| Crystal | Symmetry | System | Method | Remark | Result |
|---|---|---|---|---|---|
| La2CoGa10 | I4/mmm | - | DFT-r2SCAN | - | formation energy -0.5 eV/atom |
| WPd7 | I4/mmm | - | DFT-r2SCAN | - | lattice constant a 3.932 Å; lattice constant c 15.49 Å; density 12.88 g/cm³; mean distance to the nearest neighbour 2.722 Å; shortest distance from Pd to its first shell of neighbours 2.703 Å; longest distance from Pd to its first shell of neighbours 2.843 Å |
| Hg2CdSeTe2 | P3m1 | - | DFT-r2SCAN | - | elastic constant C44 11.90 GPa; Poisson's ratio (Hill average) 0.357; longitudinal speed of sound in a polycrystal 2.952 km/s; transverse speed of sound in a polycrystal 1.392 km/s; elastic Debye temperature 144.9 K |
| VTe2 | P-3m1 | - | v2-sregTM | - | density of states within about 0.2 eV of the Fermi level 0.755 states/eV per atom; mean Fermi velocity 2.146 10⁵ m/s; spin polarisation near the Fermi level 75.99 %; largest spin moment on one atom 1.367 μB |
| V2FeCo3 | C2 | +3% biaxial strain in the (001) plane | DFT-r2SCAN | doubtful | net magnetic moment 0.9 μB/atom |
| C8H6Te2 | P21/c | pressure: 2 GPa | DFT-r2SCAN | - | mean electron effective mass 1.60 m_e |
| Sc6AlGaO | P42/mmc | - | DFT-PBEsol | - | volume 18 Å³/atom |
| MgPdGa | I4mm | - | RPA@r²SCAN | doubtful: it includes the strain energy of another functional's geometry | formation energy -0.6 eV/atom |
| SrCdO2 | P4/mmm | - | DFT-PBEsol | - | density of states within about 0.2 eV of the Fermi level 0.059 states/eV per atom; shear modulus (Hill average) 58.91 GPa; Young's modulus (Hill average) 150.3 GPa; elastic constant C11 182.6 GPa; elastic constant C12 85.08 GPa; elastic constant C13 62.89 GPa |
| AgAuIn3 | P2/m | - | DFT-r2SCAN | - | mean distance from the Ag site to its 11 nearest neighbours 3.086 Å |
| Cd6S2Se3Te | Pm | - | Stillinger-Weber (force field) | - | bulk modulus 54 GPa |
| TaTiSn2Se8 | C2/m | - | DFT (LDA) | - | calculated band gap 0.0 eV |